First-principles data

crystal & symmetry & system & functional & remark & result \\
\hline
SiGe & Cm & -3% uniaxial strain along [100] & LDA & - & E(ε) − E(0) 8.619 meV/atom; uniaxial stress (tension positive) -4.317 GPa \\
monoclinic ordered Ge$_{0.3}$Si$_{0.7}$ & Cm & +4.5% shear strain between [001] and [010] & Tersoff (force field) & - & E(ε) − E(0) 6.312 meV/atom; shearing stress (τ) 2.154 GPa \\
ZrGa2-type Al$_{2}$Ti & - & +2% uniaxial strain along [010] & EAM (force field) & - & E(ε) − E(0) 2.256 meV/atom; uniaxial stress (tension positive) 2.181 GPa \\
tetragonal Si$_{2}$C$_{3}$ & I$\bar{4}$m2 & -1.2% uniaxial strain along [001] & Tersoff (force field) & - & E(ε) − E(0) 1.919 meV/atom; uniaxial stress (tension positive) -5.452 GPa \\
trigonal copper cadmium tin oxide (Cu$_{2}$CdSnO$_{4}$) & P$\bar{3}$m1 & +1.5% biaxial strain in the (0001) plane, other dimensions held & PET-OMat-S (machine-learned potential) & - & E(ε) − E(0) 3.517 meV/atom; average of the two in-plane principal stresses (tension taken as positive) 2.407 GPa \\
rhombohedral zinc silicon nitride & R3m & +1.6% biaxial strain in the (0001) plane & PBEsol & - & E(ε) − E(0) 6.244 meV/atom; average of the two in-plane principal stresses (tension taken as positive) 6.036 GPa \\
In2GaAlO6 & Cm & +1% biaxial strain in the (001) plane & SevenNet-0 (machine-learned potential) & - & E(ε) − E(0) 1.339 meV/atom; average of the two in-plane principal stresses (tension taken as positive) 1.792 GPa \\
tetragonal yttrium scandium gallium nitride (YSc$_{4}$GaN$_{6}$) & P4mm & +1% uniaxial strain along [001] & PBEsol & - & E(ε) − E(0) 0.702 meV/atom; uniaxial stress (tension positive) 2.065 GPa \\
trigonal intermetallic PdAu$_{3}$Sn & P3m1 & -0.75% biaxial strain in the (0001) plane & PET-OMAD-S (machine-learned potential) & - & E(ε) − E(0) 1.051 meV/atom; average of the two in-plane principal stresses (tension taken as positive) -1.170 GPa \\
rhombohedral Al$_{7}$P$_{3}$As$_{2}$Sb$_{2}$ & R3m & -4.5% biaxial strain in the (0001) plane, other dimensions held & PBEsol & - & E(ε) − E(0) 53.80 meV/atom; average of the two in-plane principal stresses (tension taken as positive) -8.616 GPa \\
rocksalt calcium selenide & - & +2.4% uniaxial strain along [111] & PET-MAD-S 1.6 (machine-learned potential) & - & E(ε) − E(0) 3.419 meV/atom; uniaxial stress (tension positive) 1.764 GPa \\
Nb$_{4}$C$_{3}$Si MAX phase & - & +1.2% shear strain between [0001] and [1-100] & PET-OMAD-S (machine-learned potential) & - & E(ε) − E(0) 0.957 meV/atom; shearing stress (τ) 2.076 GPa \\
orthorhombic ordered W$_{0.25}$Mo$_{0.75}$Te$_{2}$ & Pmm2 & +2% biaxial strain in the (010) plane & r2SCAN+rVV10 & - & E(ε) − E(0) 9.566 meV/atom; average of the two in-plane principal stresses (tension taken as positive) 2.924 GPa \\
trigonal Sn$_{3}$TiS$_{4}$Se$_{4}$ & P3m1 & +2% uniaxial strain along [0001], other dimensions held & PBE+D3(BJ) & - & E(ε) − E(0) 0.566 meV/atom; uniaxial stress (tension positive) 0.626 GPa \\
rhombohedral ordered MgSn$_{0.5}$Si$_{0.5}$O$_{3}$ & R3 & -1.5% biaxial strain in the (0001) plane & r2SCAN & - & E(ε) − E(0) 7.048 meV/atom; average of the two in-plane principal stresses (tension taken as positive) -7.580 GPa \\
monoclinic ordered Hf$_{0.25}$Ti$_{0.75}$Si & Pm & -3% uniaxial strain along [100] & PET-OMat-S (machine-learned potential) & - & E(ε) − E(0) 12.43 meV/atom; uniaxial stress (tension positive) -8.605 GPa \\
tetragonal intermetallic PbBi & P4/mmm & -3% biaxial strain in the (110) plane & PET-OMAD-S (machine-learned potential) & - & E(ε) − E(0) 5.397 meV/atom; average of the two in-plane principal stresses (tension taken as positive) -1.051 GPa \\
rhombohedral ordered AlAs$_{0.5}$Sb$_{0.5}$ & R3m & +2% biaxial strain in the (11-20) plane & rVV10 & - & E(ε) − E(0) 7.585 meV/atom; average of the two in-plane principal stresses (tension taken as positive) 2.192 GPa \\
orthorhombic PAsO$_{4}$ & Pnma & -2% biaxial strain in the (100) plane & rev-vdW-DF2 & - & E(ε) − E(0) 5.143 meV/atom; average of the two in-plane principal stresses (tension taken as positive) -3.080 GPa \\
monoclinic iron gallium arsenide (Fe$_{2}$GaAs) & P2$_{1}$ & -1% biaxial strain in the (001) plane & MACE-MPA-0 (machine-learned potential) & - & E(ε) − E(0) 1.579 meV/atom; average of the two in-plane principal stresses (tension taken as positive) -2.004 GPa \\
monoclinic ordered Ga$_{0.5}$Al$_{0.5}$As & Cm & +1.5% uniaxial strain along [100] & CHGNet 0.3.0 (machine-learned potential) & - & E(ε) − E(0) 0.510 meV/atom; uniaxial stress (tension positive) 0.448 GPa \\
Zr3Cl4F2 & - & sheet, -0.75% uniaxial strain in its plane, at right angles to a shortest lattice vector & SevenNet-l3i5 (machine-learned potential) & - & E(ε) − E(0) 0.342 meV/atom; in-plane uniaxial stress (+ tensile, − compressive) -0.477 N/m \\
CdI2-type hafnium disulfide & - & +2.25% shear strain between [1-100] and [0001] & PBE+D3(BJ) & - & E(ε) − E(0) 0.409 meV/atom; shearing stress (τ) 0.265 GPa \\
monoclinic ordered Hf$_{0.25}$Zr$_{0.5}$Ti$_{0.25}$O$_{2}$ & P2/m & +2% biaxial strain in the (001) plane & PBEsol & - & E(ε) − E(0) 8.829 meV/atom; average of the two in-plane principal stresses (tension taken as positive) 5.852 GPa \\
orthorhombic ordered SrHf$_{0.5}$Ti$_{0.5}$O$_{3}$ & Amm2 & +3.6% shear strain between [001] and [100] & PET-MAD-S 1.6 (machine-learned potential) & - & E(ε) − E(0) 4.353 meV/atom; shearing stress (τ) 2.942 GPa \\
tetragonal ordered AgIn$_{0.5}$Ga$_{0.5}$S$_{2}$ & I$\bar{4}$ & -2.4% uniaxial strain along [001], other dimensions held & PBE & - & E(ε) − E(0) 3.187 meV/atom; uniaxial stress (tension positive) -1.702 GPa \\
trigonal barium strontium tantalum oxide (Ba$_{3}$SrTa$_{2}$O$_{9}$) & P$\bar{3}$m1 & -1% biaxial strain in the (11-20) plane & SevenNet-l3i5 (machine-learned potential) & - & E(ε) − E(0) 1.640 meV/atom; average of the two in-plane principal stresses (tension taken as positive) -1.667 GPa \\
Pb4SSeTe2 & Pmm2 & +0.8% biaxial strain in the (001) plane & PET-MAD-S 1.6 (machine-learned potential) & - & E(ε) − E(0) 0.935 meV/atom; average of the two in-plane principal stresses (tension taken as positive) 0.590 GPa \\
cubic barium stannate & - & +3% biaxial strain in the (111) plane, other dimensions held & r2SCAN & doubtful & E(ε) − E(0) 26.84 meV/atom \\
Ge2SiN4 & I-42d & -2% biaxial strain in the (001) plane & PBEsol & - & E(ε) − E(0) 7.485 meV/atom; average of the two in-plane principal stresses (tension taken as positive) -5.417 GPa \\
tetragonal perovskite barium titanate & - & -2.4% uniaxial strain along [110] & SevenNet-l3i5 (machine-learned potential) & - & E(ε) − E(0) 5.443 meV/atom; uniaxial stress (tension positive) -5.303 GPa \\
tetragonal ordered Hf$_{0.5}$Zr$_{0.5}$GeO$_{4}$ & I$\bar{4}$ & +0.75% biaxial strain in the (001) plane & PBEsol & - & E(ε) − E(0) 1.565 meV/atom; average of the two in-plane principal stresses (tension taken as positive) 3.489 GPa \\